{"formula": "Ba32Ti7SiN32", "sg": "P1", "xc": "r2SCANh", "volume [Å³ per atom]": 21}
{"formula": "Na2Ba3HgPo2Te2", "sg": "P4/nmm", "xc": "r2SCAN+rVV10", "volume [Å³ per atom]": 38}
{"formula": "CaCo2Si2", "sg": "I4/mmm", "case": "(103) surface, no spin", "xc": "r2SCAN", "work function [eV]": 3.9}
{"formula": "Ge2ClF3", "sg": "P213", "xc": "r2SCAN", "volume [Å³ per atom]": 18}